First-principles data

According to RS-DDH+SOC, triclinic GaAl₅Sb₅As [P1] has a calculated bandgap energy of 1.18 eV.

At the r²SCAN level, Bi2RuAlO6 [R-3] (+1% biaxial strain in the (0001) plane) shows a strain component in the direction normal to (0001) of -0.644 %.